Simulation summary

ScPd₆Sb (P4/mmm, No. 123), neutral Sc-site vacancy, 32-atom supercell, referenced to the pure elements / N12 (remark: doubtful: it includes the strain energy of another functional's geometry) / ΔEf 4.34 eV
SrIr₂Zn (R3̄m, No. 166), neutral interstitial Sr, 32-atom supercell, referenced to the pure elements / PET-MAD-S 1.6 (machine-learned potential) / ΔEf 0.16 eV
GaAl₆As₆Sb (R3m, No. 160), neutral Al-site vacancy (site 5 of 6), 42-atom supercell, referenced to the pure elements / DFT (PBEsol) (remark: doubtful) / ΔEf 3.52 eV
Ga₂AlBAs₄ (Cm, No. 8), neutral interstitial Cu, 48-atom supercell, referenced to the pure elements / DFT (PBEsol) / ΔEf 1.64 eV
ordered Mg₀.₅Cd₀.₅S₀.₅Te₀.₅ (I2₁2₁2₁, No. 24), neutral S-site vacancy, 32-atom supercell, referenced to the pure elements / PBEsol+D3 / ΔEf 3.18 eV
CaY3Ag4 (P4/mmm), neutral C interstitial, 32-atom cell, from the pure elements / SOGGA (remark: doubtful: it includes the strain energy of another functional's geometry) / ΔEf 0.77 eV
Mn₃Fe₃Ge₂ (P6̄m2, No. 187), neutral antisite Mn on the Fe sublattice, 24-atom supercell, referenced to the pure elements / HSE06 hybrid DFT (remark: doubtful: it includes the strain energy of another functional's geometry) / ΔEf 0.20 eV
Ba4BiP (P4/mmm), neutral Bi vacancy, 24-atom cell, from the pure elements / DFT (PBEsol) / ΔEf 3.23 eV
KGa (Pnma, No. 62), neutral Ga-site vacancy, 32-atom supercell, Ga-rich conditions / DFT (PBEsol) / ΔEf 0.84 eV
Ni₆In₂C (Fm3̄m, No. 225), neutral interstitial C, 36-atom supercell, referenced to the pure elements / TM (remark: doubtful: it includes the strain energy of another functional's geometry) / ΔEf 0.81 eV
La₄Cu₄O₄SSe₃ (P4mm, No. 99), neutral O-site vacancy, 32-atom supercell, referenced to the pure elements / DFT-LDA (remark: doubtful: it includes the strain energy of another functional's geometry) / ΔEf 6.61 eV
InGa₆As₆Sb (Cm, No. 8), neutral antisite As on the Ga sublattice (site 6 of 6), 42-atom supercell, referenced to the pure elements / DFT-LDA (remark: doubtful: it includes the strain energy of another functional's geometry) / ΔEf 1.76 eV